Computed values

crystal & space group & system & method & remark & result \\
\hline
ZnSc2GdN & P4/mmm & - & mBEEF & - & volume 18.9 Å³ per atom \\
C8H5ClN4 & P-1 & - & r2SCAN & - & hole mass (harmonic mean over directions) 2.077 m_e \\
C12H32N2S9 & C2 & - & rVV10 & without LO-TO splitting & top optical phonon 3267 cm⁻¹ \\
Ti2SrO4 & Cmcm & same cell size and shape as CaTi2O4 & r2SCAN & - & mean distance to the nearest neighbour 2.041 Å; mean distance from the Sr site to its 6 nearest neighbours 2.434 Å \\
S8O & Pca2_1 & - & rev-vdW-DF2 & - & calculated band gap 2.01 eV \\
Sc3Zr2N4 & R-3m & - & N12 & - & density of states within about 0.2 eV of the Fermi level 0.337 states/eV per atom \\
Ti4S5Te3 & Pm & - & PET-MAD-S 1.6 (machine-learned potential) & doubtful: it includes the strain energy of another functional's geometry & energy of formation -1.29 eV per atom \\
NiMo2W2 & P1 & (001) in-plane biaxial strain of -1.5% & EAM (force field) & - & volume 14.9 Å³ per atom \\